Computed values

3C-gallium monophosphide, substitutional titanium impurity at the gallium site (TiGa), charge 0, spin 1/2, about D2 symmetry, nucleus: P with 3 Ga at 2.35 to 2.37 Å and 1 Ti at 2.42 Å, 2.42 Å from the atom with the most spin, mean of 4 alike by DD-PBE0 on HSE06 geometries → Voronoi spin population of the atom 0.002 electrons
4H-carborundum, substitutional boron impurity at the silicon site complexed with interstitial fluorine (B$_\text{Si}$–F$_\text{i}$), 4H polytype, charge -1, spin 1/2, on the quasi-cubic site of Si, about C1 symmetry, nucleus: Si with 4 C at 1.80 to 1.91 Å, 1.8 Å from the atom with the most spin by HSE06 (remark: this charge is never the stable one) → Voronoi spin population of the atom 0.047 electrons, s-orbital spin population in the atom's PAW sphere 0.001 electrons, site-projected net spin of p character (PAW sphere) 0.001 electrons, d contribution to the site's PAW-sphere spin magnetisation 0.017 electrons
diamond cubic Si (Fd-3m), Au on Si's site next to interstitial vanadium (V, which isn't a vacancy), charge 0, spin 1, about C3v symmetry, nucleus: Si with 4 Si at 2.36 to 2.42 Å and 1 V at 2.74 Å, 2.74 Å from the atom with the most spin, mean of 3 alike by r2SCAN on HSE06 geometries → Voronoi spin population of the atom 0.075 electrons
wurtzite gallium mononitride, substitutional manganese impurity at the gallium site complexed with interstitial beryllium (Mn$_\text{Ga}$–Be$_\text{i}$), charge +2, spin 2, about Cs symmetry, nucleus: Mn with 4 N at 1.93 to 2.21 Å, part of the defect and with the most spin by r2SCAN on HSE06 geometries → Voronoi spin population of the atom 3.781 electrons
bixbyite In2O3 (Ia-3), N on O's site next to Ti on In's site, charge +3, spin 1/2, on the In site with 6 O at a mean 2.19 Å, about C1 symmetry, nucleus: Ti with 5 O at 1.94 to 2.00 Å and 1 N at 1.97 Å, part of the defect, 1.97 Å from the atom with the most spin by DD-PBE0 on HSE06 geometries → Voronoi spin population of the atom -0.023 electrons
monoclinic hafnium(IV) oxide, substitutional scandium impurity at the hafnium site complexed with a substitutional titanium impurity at the hafnium site (ScHf–TiHf), charge 0, spin 1/2, about C1 symmetry, nucleus: Hf with 7 O at 2.03 to 2.22 Å, 2.15 Å from the atom with the most spin by DD-PBE0 on HSE06 geometries (remark: a lower, rearranged state exists) → Voronoi spin population of the atom -0.012 electrons
zircon-type hafnium(IV) silicate, substitutional phosphorus impurity at the silicon site complexed with interstitial hydrogen (P$_\text{Si}$–H$_\text{i}$), charge -1, spin 1/2, about C1 symmetry, nucleus: Hf with 8 O at 2.09 to 2.33 Å, 3.76 Å from the atom with the most spin by r2SCAN on HSE06 geometries (remark: this charge is never the stable one) → Voronoi spin population of the atom 0.034 electrons
zinc-blende SiGe (F-43m), S on Si's site, an ordered alloy, charge +1, spin 1/2, about Td symmetry, nucleus: Ge with 3 Si at 2.39 Å and 1 S at 2.51 Å, with the most spin, mean of 4 alike by DD-PBE0 on HSE06 geometries → Voronoi spin population of the atom 0.112 electrons